Relaxed structures from a DFT study of these cases:
- a 2-atom Au cluster on bare RuO2(110)
- a single Au adatom on bare RuO2(110)
- a 3-atom Au cluster on bare RuO2(110)
- a 4-atom Au cluster on bare RuO2(110)
- a 5-atom Au cluster on bare RuO2(110)
- a 6-atom Au cluster on bare RuO2(110)

They can include metastable forms and reference structures, such as a clean host or a free molecule. Learned potentials proposed many of the starting structures, and made any amorphous part.

A slab (Au2O72Ru36, net moment 3.8 μB), relaxed in PBEsol with the first 36 atoms held:
110
Lattice="11.253 0 0 -4.1649 10.4539 0 0 0 27.3" pbc="T T F"
O 0 0 2
O 8.684 1.742 2
O 6.114 3.484 2
O 3.544 5.227 2
O 0.975 6.969 2
O -1.595 8.711 2
O 2.367 0.725 3.229
Ru 4.342 0.871 3.229
Ru 9.968 0.871 3.229
O 6.316 1.017 3.229
O -0.202 2.467 3.229
Ru 1.772 2.613 3.229
Ru 7.399 2.613 3.229
O 3.747 2.759 3.229
O 8.481 4.21 3.229
Ru -0.797 4.356 3.229
Ru 4.829 4.356 3.229
O 1.177 4.502 3.229
O 5.912 5.952 3.229
Ru 2.259 6.098 3.229
Ru 7.886 6.098 3.229
O -1.393 6.244 3.229
O 3.342 7.694 3.229
Ru -0.31 7.84 3.229
Ru 5.316 7.84 3.229
O 7.291 7.986 3.229
O 0.772 9.437 3.229
Ru -2.88 9.582 3.229
Ru 2.747 9.582 3.229
O 4.721 9.728 3.229
O 0 0 4.457
O 8.684 1.742 4.457
O 6.114 3.484 4.457
O 3.544 5.227 4.457
O 0.975 6.969 4.457
O -1.595 8.711 4.457
O 4.34 0.874 5.112
O 1.776 2.613 5.112
O -0.795 4.358 5.109
O 7.889 6.101 5.109
O 5.317 7.844 5.109
O 2.748 9.585 5.109
Ru 5.624 0.001 6.318
Ru 3.059 1.746 6.322
Ru 0.491 3.482 6.318
Ru -2.079 5.228 6.313
Ru 6.604 6.973 6.315
Ru 4.032 8.715 6.313
Ru 0.002 0.003 6.398
O 1.971 0.14 6.373
O 6.716 1.608 6.377
Ru 8.684 1.744 6.401
O -0.601 1.88 6.371
O 4.149 3.352 6.379
Ru 6.118 3.488 6.397
O 8.085 3.623 6.368
O 1.579 5.092 6.377
Ru 3.546 5.231 6.397
O 5.515 5.367 6.368
O -0.991 6.834 6.374
Ru 0.977 6.97 6.401
O 2.944 7.109 6.368
O 7.693 8.579 6.377
Ru -1.592 8.714 6.398
O 0.374 8.848 6.37
O 5.121 10.32 6.374
O 4.348 0.864 7.541
O 1.765 2.619 7.541
O -0.792 4.356 7.531
O 7.888 6.1 7.528
O 5.318 7.843 7.528
O 2.745 9.587 7.532
O -0.003 0.007 8.318
O 8.695 1.754 8.324
O 6.138 3.496 8.315
O 3.546 5.253 8.315
O 0.982 6.984 8.324
O -1.586 8.71 8.318
Ru 4.368 0.897 9.422
Ru 1.786 2.65 9.427
Ru -0.788 4.368 9.399
Ru 7.892 6.096 9.394
Ru 5.312 7.846 9.394
Ru 2.755 9.597 9.399
O 6.311 1.007 9.545
O 3.753 2.767 9.452
O 5.933 5.985 9.544
O -1.402 6.23 9.549
O 7.264 7.948 9.523
O 4.711 9.715 9.548
O 2.376 0.734 9.591
Ru 9.979 0.886 9.62
O -0.175 2.512 9.573
Ru 7.404 2.624 9.617
O 8.509 4.242 9.556
Ru 4.836 4.365 9.595
O 1.169 4.492 9.55
Ru 2.268 6.107 9.618
O 3.361 7.733 9.558
Ru -0.3 7.855 9.621
Ru -2.909 9.537 9.595
O 0.803 9.479 9.574
O 8.692 1.756 10.694
O 6.115 3.495 10.691
O 3.554 5.232 10.69
O 0.986 6.983 10.694
O -1.603 8.704 10.696
O 7.084 10.443 10.696
Au 2.602 1.248 11.677
Au 2.951 2.045 13.976

A slab (Au2O72Ru36, net moment 10.1 μB), relaxed in r2SCAN+rVV10 with the first 36 atoms held:
110
Lattice="11.253 0 0 -4.1649 10.4539 0 0 0 27.3" pbc="T T F"
O 0 0 2
O 8.684 1.742 2
O 6.114 3.484 2
O 3.544 5.227 2
O 0.975 6.969 2
O -1.595 8.711 2
O 2.367 0.725 3.229
Ru 4.342 0.871 3.229
Ru 9.968 0.871 3.229
O 6.316 1.017 3.229
O -0.202 2.467 3.229
Ru 1.772 2.613 3.229
Ru 7.399 2.613 3.229
O 3.747 2.759 3.229
O 8.481 4.21 3.229
Ru -0.797 4.356 3.229
Ru 4.829 4.356 3.229
O 1.177 4.502 3.229
O 5.912 5.952 3.229
Ru 2.259 6.098 3.229
Ru 7.886 6.098 3.229
O -1.393 6.244 3.229
O 3.342 7.694 3.229
Ru -0.31 7.84 3.229
Ru 5.316 7.84 3.229
O 7.291 7.986 3.229
O 0.772 9.437 3.229
Ru -2.88 9.582 3.229
Ru 2.747 9.582 3.229
O 4.721 9.728 3.229
O 0 0 4.457
O 8.684 1.742 4.457
O 6.114 3.484 4.457
O 3.544 5.227 4.457
O 0.975 6.969 4.457
O -1.595 8.711 4.457
O 4.34 0.872 5.102
O 1.772 2.613 5.106
O -0.795 4.354 5.102
O 7.883 6.1 5.099
O 5.316 7.84 5.101
O 2.75 9.58 5.099
Ru 3.046 1.75 6.34
Ru 0.498 3.477 6.34
Ru 9.168 5.228 6.317
Ru 6.6 6.97 6.327
Ru 4.033 8.711 6.327
Ru 1.465 10.452 6.317
O 1.972 0.146 6.384
O 6.71 1.597 6.375
Ru 8.684 1.742 6.413
O -0.593 1.886 6.384
O 4.138 3.34 6.384
Ru 6.114 3.484 6.413
O 8.088 3.63 6.375
O 1.572 5.08 6.384
Ru 3.545 5.228 6.422
O 5.519 5.373 6.381
O -1 6.824 6.375
Ru 0.974 6.969 6.413
O 2.949 7.115 6.381
O 7.684 8.565 6.381
Ru -1.595 8.711 6.413
O 0.379 8.857 6.375
O 5.113 10.307 6.381
Ru -4.165 10.452 6.422
O 4.347 0.867 7.544
O -0.803 4.359 7.544
O 1.772 2.613 7.602
O 7.884 6.099 7.568
O 5.316 7.84 7.571
O 2.749 9.581 7.568
O 8.677 1.737 8.342
O 6.121 3.489 8.342
O 0.976 6.977 8.342
O -1.597 8.703 8.342
O 7.082 10.443 8.35
O 3.551 5.237 8.35
Ru 4.352 0.864 9.39
Ru -0.807 4.362 9.39
Ru 7.88 6.102 9.42
Ru 5.316 7.84 9.423
Ru 2.752 9.579 9.42
O 2.407 0.722 9.54
O -0.219 2.503 9.539
Ru 1.772 2.613 9.533
O 3.764 2.724 9.54
O 1.138 4.505 9.539
Ru 9.959 0.887 9.637
O 6.309 0.995 9.613
O 8.489 4.231 9.613
Ru 4.839 4.339 9.638
O 5.918 5.971 9.628
Ru 2.241 6.101 9.637
O -1.41 6.229 9.613
O 3.357 7.707 9.628
O 7.276 7.973 9.628
O 0.79 9.452 9.613
Ru -2.861 9.579 9.638
O 4.715 9.71 9.628
Ru 7.399 2.613 9.668
Ru -0.31 7.84 9.668
O 0.028 0.04 10.829
O 8.686 1.751 10.772
O 6.112 3.476 10.772
O 3.517 5.186 10.828
O 0.967 6.964 10.771
O -1.588 8.717 10.773
Au 1.07 1.577 11.975
Au 2.475 3.649 11.975

A slab (Au2O72Ru36, net moment 4.4 μB), relaxed in RPBE with the first 36 atoms held:
110
Lattice="11.253 0 0 -4.1649 10.4539 0 0 0 27.3" pbc="T T F"
O 0 0 2
O 8.684 1.742 2
O 6.114 3.484 2
O 3.544 5.227 2
O 0.975 6.969 2
O -1.595 8.711 2
O 2.367 0.725 3.229
Ru 4.342 0.871 3.229
Ru 9.968 0.871 3.229
O 6.316 1.017 3.229
O -0.202 2.467 3.229
Ru 1.772 2.613 3.229
Ru 7.399 2.613 3.229
O 3.747 2.759 3.229
O 8.481 4.21 3.229
Ru -0.797 4.356 3.229
Ru 4.829 4.356 3.229
O 1.177 4.502 3.229
O 5.912 5.952 3.229
Ru 2.259 6.098 3.229
Ru 7.886 6.098 3.229
O -1.393 6.244 3.229
O 3.342 7.694 3.229
Ru -0.31 7.84 3.229
Ru 5.316 7.84 3.229
O 7.291 7.986 3.229
O 0.772 9.437 3.229
Ru -2.88 9.582 3.229
Ru 2.747 9.582 3.229
O 4.721 9.728 3.229
O 0 0 4.457
O 8.684 1.742 4.457
O 6.114 3.484 4.457
O 3.544 5.227 4.457
O 0.975 6.969 4.457
O -1.595 8.711 4.457
O 7.888 6.096 5.145
O 5.316 7.84 5.143
O 2.744 9.584 5.145
O 4.339 0.873 5.152
O 1.772 2.613 5.156
O -0.794 4.354 5.152
Ru 5.627 -0.001 6.391
O 1.972 0.142 6.443
O 6.715 1.604 6.449
Ru 3.046 1.749 6.411
O -0.598 1.884 6.443
O 4.142 3.342 6.443
Ru 0.498 3.477 6.411
O 8.083 3.622 6.449
O 1.572 5.085 6.443
Ru -2.083 5.227 6.391
O 5.519 5.367 6.434
O -0.994 6.831 6.449
Ru 6.603 6.967 6.386
O 2.944 7.113 6.435
O 7.689 8.568 6.434
Ru 4.029 8.713 6.386
O 0.374 8.849 6.449
O 5.114 10.313 6.435
Ru 0 -0.001 6.454
Ru 8.686 1.741 6.48
Ru 6.112 3.486 6.48
Ru 3.544 5.227 6.454
Ru 0.977 6.968 6.48
Ru -1.597 8.713 6.48
O 4.342 0.871 7.642
O -0.798 4.356 7.642
O 5.316 7.84 7.645
O 1.772 2.613 7.713
O 7.882 6.1 7.659
O 2.751 9.58 7.659
O 3.548 5.232 8.407
O 7.085 10.448 8.407
O 8.677 1.739 8.45
O 6.12 3.487 8.45
O 0.975 6.976 8.451
O -1.595 8.704 8.45
Ru 4.34 0.872 9.531
Ru -0.796 4.354 9.531
Ru 5.316 7.84 9.526
Ru 7.873 6.107 9.56
Ru 2.76 9.573 9.56
O 2.39 0.732 9.693
O 6.3 0.985 9.714
O -0.204 2.491 9.693
Ru 1.772 2.613 9.699
O 3.749 2.735 9.694
O 8.498 4.241 9.714
O 1.154 4.494 9.694
O 5.907 5.979 9.735
O -1.416 6.217 9.714
O 3.369 7.7 9.735
O 7.264 7.98 9.735
O 0.795 9.464 9.714
O 4.726 9.701 9.736
Ru 10.026 0.84 9.787
Ru 7.399 2.613 9.769
Ru 4.771 4.386 9.787
Ru 2.309 6.055 9.787
Ru -0.31 7.84 9.769
Ru -2.93 9.625 9.787
O 8.698 1.72 10.854
O 6.1 3.506 10.854
O 1 6.964 10.854
O -1.62 8.716 10.854
O 0.02 0.029 11.147
O 3.525 5.198 11.147
Au 1.06 1.562 12.33
Au 2.486 3.666 12.333

A slab (Au2O72Ru36, net moment 10.3 μB), relaxed in r2SCAN+rVV10 with the first 36 atoms held:
110
Lattice="11.253 0 0 -4.1649 10.4539 0 0 0 27.3" pbc="T T F"
O 0 0 2
O 8.684 1.742 2
O 6.114 3.484 2
O 3.544 5.227 2
O 0.975 6.969 2
O -1.595 8.711 2
O 2.367 0.725 3.229
Ru 4.342 0.871 3.229
Ru 9.968 0.871 3.229
O 6.316 1.017 3.229
O -0.202 2.467 3.229
Ru 1.772 2.613 3.229
Ru 7.399 2.613 3.229
O 3.747 2.759 3.229
O 8.481 4.21 3.229
Ru -0.797 4.356 3.229
Ru 4.829 4.356 3.229
O 1.177 4.502 3.229
O 5.912 5.952 3.229
Ru 2.259 6.098 3.229
Ru 7.886 6.098 3.229
O -1.393 6.244 3.229
O 3.342 7.694 3.229
Ru -0.31 7.84 3.229
Ru 5.316 7.84 3.229
O 7.291 7.986 3.229
O 0.772 9.437 3.229
Ru -2.88 9.582 3.229
Ru 2.747 9.582 3.229
O 4.721 9.728 3.229
O 0 0 4.457
O 8.684 1.742 4.457
O 6.114 3.484 4.457
O 3.544 5.227 4.457
O 0.975 6.969 4.457
O -1.595 8.711 4.457
O 4.343 0.869 5.104
O 1.769 2.61 5.102
O -0.799 4.353 5.102
O 7.884 6.095 5.102
O 5.314 7.836 5.102
O 2.744 9.583 5.105
Ru 3.059 1.742 6.329
Ru 0.487 3.482 6.327
Ru 9.169 5.224 6.329
Ru 6.599 6.968 6.327
Ru 4.03 8.713 6.329
Ru 1.459 10.45 6.334
O 1.974 0.144 6.381
O 6.707 1.594 6.382
Ru 8.683 1.739 6.415
O -0.595 1.886 6.38
O 4.139 3.338 6.377
Ru 6.112 3.483 6.415
O 8.086 3.627 6.384
O 1.57 5.077 6.374
Ru 3.543 5.226 6.417
O 5.517 5.372 6.379
O -1.002 6.82 6.378
Ru 0.974 6.964 6.415
O 2.948 7.114 6.381
O 7.68 8.564 6.374
Ru -1.599 8.709 6.415
O 0.377 8.853 6.385
O 5.114 10.307 6.377
Ru -4.165 10.452 6.417
O 4.333 0.879 7.573
O 1.774 2.611 7.569
O -0.797 4.354 7.568
O 7.885 6.097 7.568
O 5.314 7.84 7.569
O 2.758 9.578 7.573
O 8.686 1.739 8.34
O 6.11 3.486 8.339
O 3.539 5.215 8.343
O 0.97 6.941 8.337
O -1.619 8.697 8.337
O 7.079 10.444 8.343
Ru 4.315 0.849 9.444
Ru 1.768 2.604 9.423
Ru -0.793 4.351 9.422
Ru 7.88 6.101 9.422
Ru 5.309 7.832 9.423
Ru 2.737 9.55 9.442
O 0.765 9.425 9.485
O 2.369 0.73 9.613
O 6.311 1.008 9.627
O -0.193 2.477 9.613
O 3.722 2.73 9.633
Ru 7.424 2.65 9.633
O 8.501 4.239 9.592
O 1.162 4.471 9.62
O 5.918 5.964 9.613
O -1.41 6.218 9.621
O 3.346 7.698 9.612
Ru -0.315 7.832 9.641
O 7.268 7.961 9.62
O 4.703 9.695 9.634
Ru 9.965 0.858 9.668
Ru 4.819 4.347 9.668
Ru 2.255 6.086 9.665
Ru -2.889 9.574 9.665
O 8.69 1.752 10.768
O 6.121 3.494 10.769
O 3.541 5.223 10.784
O 0.974 6.973 10.765
O -1.591 8.711 10.763
O 7.086 10.449 10.785
Au 5.963 0.535 11.728
Au 1.182 10.138 13.95

A slab (Au2O72Ru36, net moment 7.9 μB), relaxed in RPBE with the first 36 atoms held:
110
Lattice="11.253 0 0 -4.1649 10.4539 0 0 0 27.3" pbc="T T F"
O 0 0 2
O 8.684 1.742 2
O 6.114 3.484 2
O 3.544 5.227 2
O 0.975 6.969 2
O -1.595 8.711 2
O 2.367 0.725 3.229
Ru 4.342 0.871 3.229
Ru 9.968 0.871 3.229
O 6.316 1.017 3.229
O -0.202 2.467 3.229
Ru 1.772 2.613 3.229
Ru 7.399 2.613 3.229
O 3.747 2.759 3.229
O 8.481 4.21 3.229
Ru -0.797 4.356 3.229
Ru 4.829 4.356 3.229
O 1.177 4.502 3.229
O 5.912 5.952 3.229
Ru 2.259 6.098 3.229
Ru 7.886 6.098 3.229
O -1.393 6.244 3.229
O 3.342 7.694 3.229
Ru -0.31 7.84 3.229
Ru 5.316 7.84 3.229
O 7.291 7.986 3.229
O 0.772 9.437 3.229
Ru -2.88 9.582 3.229
Ru 2.747 9.582 3.229
O 4.721 9.728 3.229
O 0 0 4.457
O 8.684 1.742 4.457
O 6.114 3.484 4.457
O 3.544 5.227 4.457
O 0.975 6.969 4.457
O -1.595 8.711 4.457
O 1.773 2.608 5.146
O -0.8 4.351 5.145
O 7.883 6.093 5.145
O 5.312 7.837 5.145
O 2.741 9.582 5.15
O 4.343 0.866 5.15
O 1.972 0.137 6.448
O 6.711 1.599 6.442
Ru 3.064 1.738 6.396
O -0.6 1.879 6.445
O 4.144 3.341 6.437
Ru 0.488 3.48 6.385
O 1.573 5.082 6.431
Ru 9.169 5.222 6.39
O 5.514 5.363 6.445
O -0.997 6.826 6.437
Ru 6.599 6.967 6.386
O 2.943 7.108 6.446
O 7.685 8.568 6.432
Ru 4.029 8.713 6.392
O 5.118 10.311 6.436
Ru 1.456 10.452 6.4
Ru 8.682 1.736 6.478
Ru 6.112 3.48 6.478
O 8.082 3.618 6.452
Ru 3.543 5.224 6.472
Ru 0.973 6.963 6.474
Ru -1.599 8.708 6.476
O 0.372 8.845 6.454
Ru 7.088 10.451 6.474
O -0.795 4.354 7.648
O 7.885 6.098 7.648
O 4.342 0.877 7.674
O 1.776 2.61 7.65
O 5.315 7.843 7.65
O 2.756 9.591 7.664
O 8.673 1.72 8.445
O 6.105 3.463 8.444
O 3.534 5.206 8.433
O 0.967 6.942 8.436
O -1.617 8.695 8.438
O 7.075 10.435 8.438
Ru 1.762 2.598 9.543
Ru -0.795 4.344 9.543
Ru 7.876 6.094 9.543
Ru 5.305 7.825 9.543
Ru 4.311 0.843 9.602
O 0.771 9.425 9.645
Ru 2.732 9.55 9.564
O 2.368 0.733 9.709
O -0.194 2.473 9.718
O 3.712 2.724 9.749
O 8.501 4.236 9.673
O 1.159 4.463 9.743
O 5.915 5.962 9.71
O -1.416 6.207 9.722
O 3.348 7.696 9.695
O 7.262 7.952 9.744
Ru 9.968 0.848 9.808
Ru 7.424 2.638 9.768
Ru 4.808 4.345 9.796
Ru 2.26 6.078 9.799
Ru -0.317 7.825 9.761
Ru -2.897 9.575 9.801
O 4.694 9.684 9.759
O 6.305 0.987 9.863
O 8.708 1.758 10.904
O 6.125 3.514 10.89
O 3.544 5.229 10.94
O 0.977 6.957 10.89
O -1.603 8.703 10.883
O 7.085 10.447 10.948
Au 5.561 0.806 12.067
Au 4.494 0.505 14.332

A slab (Au3O72Ru36, net moment 2.4 μB), relaxed in PBEsol with the first 36 atoms held:
111
Lattice="11.253 0 0 -4.1649 10.4539 0 0 0 27.3" pbc="T T F"
O 0 0 2
O 8.684 1.742 2
O 6.114 3.484 2
O 3.544 5.227 2
O 0.975 6.969 2
O -1.595 8.711 2
O 2.367 0.725 3.229
Ru 4.342 0.871 3.229
Ru 9.968 0.871 3.229
O 6.316 1.017 3.229
O -0.202 2.467 3.229
Ru 1.772 2.613 3.229
Ru 7.399 2.613 3.229
O 3.747 2.759 3.229
O 8.481 4.21 3.229
Ru -0.797 4.356 3.229
Ru 4.829 4.356 3.229
O 1.177 4.502 3.229
O 5.912 5.952 3.229
Ru 2.259 6.098 3.229
Ru 7.886 6.098 3.229
O -1.393 6.244 3.229
O 3.342 7.694 3.229
Ru -0.31 7.84 3.229
Ru 5.316 7.84 3.229
O 7.291 7.986 3.229
O 0.772 9.437 3.229
Ru -2.88 9.582 3.229
Ru 2.747 9.582 3.229
O 4.721 9.728 3.229
O 0 0 4.457
O 8.684 1.742 4.457
O 6.114 3.484 4.457
O 3.544 5.227 4.457
O 0.975 6.969 4.457
O -1.595 8.711 4.457
O 4.338 0.873 5.11
O 1.772 2.614 5.111
O -0.797 4.356 5.11
O 7.887 6.097 5.11
O 5.319 7.838 5.113
O 2.748 9.582 5.113
Ru 3.055 1.744 6.318
Ru 0.487 3.484 6.32
Ru -2.082 5.227 6.317
Ru 6.6 6.969 6.32
Ru 4.034 8.71 6.325
Ru 1.465 10.452 6.319
Ru 0 0.001 6.397
O 1.969 0.135 6.377
O 6.714 1.604 6.374
Ru 8.682 1.744 6.387
O -0.601 1.88 6.373
O 4.148 3.348 6.377
Ru 6.116 3.483 6.4
O 8.082 3.624 6.368
O 1.575 5.09 6.373
Ru 3.543 5.227 6.397
O 5.512 5.362 6.38
O -0.996 6.832 6.368
Ru 0.972 6.97 6.387
O 2.943 7.106 6.374
O 7.69 8.576 6.38
Ru -1.594 8.71 6.4
O 0.373 8.85 6.374
O 5.12 10.316 6.373
O 4.341 0.872 7.529
O 1.768 2.616 7.542
O -0.798 4.356 7.537
O 7.888 6.096 7.541
O 5.331 7.83 7.531
O 2.738 9.589 7.543
O 0.023 0.004 8.324
O 8.678 1.76 8.305
O 6.117 3.493 8.33
O 3.55 5.204 8.325
O 0.955 6.967 8.305
O -1.602 8.705 8.33
Ru 4.343 0.87 9.392
Ru 1.762 2.62 9.411
Ru -0.8 4.357 9.396
Ru 7.894 6.093 9.412
O 3.357 7.696 9.412
Ru 5.312 7.843 9.442
Ru 2.753 9.578 9.443
O 4.725 9.713 9.412
O 6.296 0.998 9.544
O 0.781 9.462 9.543
O 2.385 0.758 9.556
Ru 9.948 0.885 9.581
O -0.201 2.492 9.565
Ru 7.418 2.59 9.616
O 3.722 2.731 9.556
O 8.502 4.222 9.571
Ru 4.831 4.36 9.605
O 1.154 4.491 9.564
O 5.938 5.982 9.577
Ru 2.238 6.112 9.581
O -1.396 6.219 9.571
Ru -0.282 7.83 9.616
O 7.273 7.951 9.578
Ru -2.883 9.579 9.605
O 6.12 3.478 10.66
O 3.544 5.254 10.664
O -1.587 8.708 10.66
O 7.063 10.445 10.664
O 8.64 1.677 10.903
O 1.019 7.034 10.903
Au 2.332 8.301 11.937
Au 3.793 10.439 11.938
Au 4.987 8.057 12.112

A slab (Au3O72Ru36, net moment 2.4 μB), relaxed in PBEsol with the first 36 atoms held:
111
Lattice="11.253 0 0 -4.1649 10.4539 0 0 0 27.3" pbc="T T F"
O 0 0 2
O 8.684 1.742 2
O 6.114 3.484 2
O 3.544 5.227 2
O 0.975 6.969 2
O -1.595 8.711 2
O 2.367 0.725 3.229
Ru 4.342 0.871 3.229
Ru 9.968 0.871 3.229
O 6.316 1.017 3.229
O -0.202 2.467 3.229
Ru 1.772 2.613 3.229
Ru 7.399 2.613 3.229
O 3.747 2.759 3.229
O 8.481 4.21 3.229
Ru -0.797 4.356 3.229
Ru 4.829 4.356 3.229
O 1.177 4.502 3.229
O 5.912 5.952 3.229
Ru 2.259 6.098 3.229
Ru 7.886 6.098 3.229
O -1.393 6.244 3.229
O 3.342 7.694 3.229
Ru -0.31 7.84 3.229
Ru 5.316 7.84 3.229
O 7.291 7.986 3.229
O 0.772 9.437 3.229
Ru -2.88 9.582 3.229
Ru 2.747 9.582 3.229
O 4.721 9.728 3.229
O 0 0 4.457
O 8.684 1.742 4.457
O 6.114 3.484 4.457
O 3.544 5.227 4.457
O 0.975 6.969 4.457
O -1.595 8.711 4.457
O 4.341 0.873 5.11
O 1.774 2.615 5.11
O -0.796 4.358 5.111
O 7.89 6.095 5.111
O 5.315 7.84 5.113
O 2.745 9.585 5.113
Ru 3.058 1.742 6.316
Ru 0.488 3.486 6.318
Ru -2.079 5.226 6.318
Ru 6.598 6.971 6.319
Ru 4.03 8.713 6.326
Ru 1.464 10.453 6.32
Ru 0.003 -0.001 6.387
O 1.971 0.137 6.367
O 6.718 1.606 6.379
Ru 8.686 1.743 6.398
O -0.599 1.88 6.371
O 4.146 3.346 6.369
Ru 6.113 3.485 6.401
O 8.081 3.622 6.379
O 1.577 5.09 6.367
Ru 3.547 5.226 6.386
O 5.515 5.364 6.37
O -0.994 6.835 6.376
Ru 0.976 6.969 6.398
O 2.944 7.107 6.37
O 7.689 8.574 6.371
Ru -1.596 8.713 6.401
O 0.372 8.848 6.376
O 5.12 10.316 6.371
O 4.341 0.873 7.54
O 1.774 2.615 7.535
O -0.792 4.354 7.541
O 7.886 6.097 7.528
O 5.324 7.835 7.547
O 2.734 9.592 7.531
O 0.022 0.006 8.303
O 8.681 1.764 8.326
O 6.11 3.478 8.333
O 3.55 5.214 8.304
O 0.953 6.965 8.324
O -1.583 8.722 8.332
Ru 4.337 0.878 9.41
Ru 1.777 2.613 9.393
Ru -0.787 4.351 9.409
Ru 7.887 6.1 9.389
O 3.341 7.713 9.421
Ru 5.313 7.847 9.449
Ru 2.752 9.582 9.446
O 4.708 9.728 9.419
O 5.933 5.971 9.542
O 7.285 7.963 9.542
O 2.373 0.751 9.572
Ru 9.992 0.858 9.582
O 6.292 0.99 9.581
O -0.179 2.479 9.559
Ru 7.397 2.611 9.605
O 3.727 2.749 9.567
O 8.506 4.239 9.557
Ru 4.808 4.382 9.617
O 1.177 4.477 9.56
Ru 2.286 6.083 9.582
O -1.407 6.212 9.552
Ru -0.305 7.846 9.605
O 0.793 9.473 9.576
Ru -2.907 9.597 9.613
O 8.685 1.713 10.66
O 6.105 3.493 10.66
O 0.998 6.971 10.656
O -1.604 8.719 10.659
O 3.587 5.295 10.899
O 7.047 10.393 10.895
Au 5.775 9.092 11.946
Au 4.309 6.972 11.953
Au 3.108 9.374 12.101

A slab (Au3O72Ru36, net moment 3.6 μB), relaxed in PBEsol with the first 36 atoms held:
111
Lattice="11.253 0 0 -4.1649 10.4539 0 0 0 27.3" pbc="T T F"
O 0 0 2
O 8.684 1.742 2
O 6.114 3.484 2
O 3.544 5.227 2
O 0.975 6.969 2
O -1.595 8.711 2
O 2.367 0.725 3.229
Ru 4.342 0.871 3.229
Ru 9.968 0.871 3.229
O 6.316 1.017 3.229
O -0.202 2.467 3.229
Ru 1.772 2.613 3.229
Ru 7.399 2.613 3.229
O 3.747 2.759 3.229
O 8.481 4.21 3.229
Ru -0.797 4.356 3.229
Ru 4.829 4.356 3.229
O 1.177 4.502 3.229
O 5.912 5.952 3.229
Ru 2.259 6.098 3.229
Ru 7.886 6.098 3.229
O -1.393 6.244 3.229
O 3.342 7.694 3.229
Ru -0.31 7.84 3.229
Ru 5.316 7.84 3.229
O 7.291 7.986 3.229
O 0.772 9.437 3.229
Ru -2.88 9.582 3.229
Ru 2.747 9.582 3.229
O 4.721 9.728 3.229
O 0 0 4.457
O 8.684 1.742 4.457
O 6.114 3.484 4.457
O 3.544 5.227 4.457
O 0.975 6.969 4.457
O -1.595 8.711 4.457
O 4.338 0.874 5.11
O 1.773 2.613 5.11
O -0.797 4.356 5.109
O 7.887 6.098 5.11
O 5.319 7.838 5.111
O 2.747 9.582 5.112
Ru 3.055 1.743 6.317
Ru 0.488 3.484 6.318
Ru -2.083 5.227 6.314
Ru 6.6 6.97 6.319
Ru 4.034 8.71 6.322
Ru 1.465 10.452 6.318
Ru -0.001 0.002 6.401
O 1.969 0.134 6.379
O 6.713 1.605 6.367
Ru 8.681 1.744 6.387
O -0.601 1.881 6.369
O 4.148 3.349 6.379
Ru 6.116 3.483 6.405
O 8.082 3.624 6.365
O 1.575 5.089 6.369
Ru 3.542 5.227 6.401
O 5.511 5.362 6.379
O -0.996 6.832 6.365
Ru 0.973 6.971 6.387
O 2.944 7.107 6.372
O 7.691 8.576 6.379
Ru -1.593 8.71 6.404
O 0.373 8.851 6.368
O 5.119 10.316 6.372
O 4.341 0.871 7.527
O 1.768 2.616 7.54
O -0.797 4.356 7.533
O 7.888 6.096 7.538
O 5.331 7.831 7.528
O 2.738 9.588 7.542
O 0.022 0.004 8.328
O 8.677 1.76 8.298
O 6.119 3.493 8.334
O 3.548 5.205 8.329
O 0.956 6.969 8.298
O -1.601 8.704 8.334
Ru 4.345 0.869 9.391
Ru 1.762 2.62 9.41
Ru -0.8 4.357 9.391
Ru 7.895 6.092 9.411
O 3.358 7.697 9.414
Ru 5.312 7.843 9.439
Ru 2.754 9.578 9.442
O 4.725 9.713 9.414
O 6.297 0.999 9.543
O 0.781 9.461 9.543
O 2.385 0.76 9.553
Ru 9.939 0.892 9.586
O -0.202 2.492 9.563
Ru 7.429 2.583 9.62
O 3.721 2.73 9.554
O 8.503 4.222 9.57
Ru 4.831 4.359 9.605
O 1.154 4.492 9.563
O 5.939 5.981 9.576
Ru 2.229 6.118 9.586
O -1.396 6.219 9.57
Ru -0.271 7.823 9.62
O 7.274 7.95 9.576
Ru -2.883 9.579 9.605
O 6.126 3.477 10.65
O 3.539 5.255 10.657
O -1.583 8.703 10.65
O 7.06 10.449 10.657
O 8.643 1.682 10.926
O 1.016 7.03 10.926
Au 2.334 8.3 11.944
Au 3.792 10.439 11.945
Au 4.991 8.056 12.107
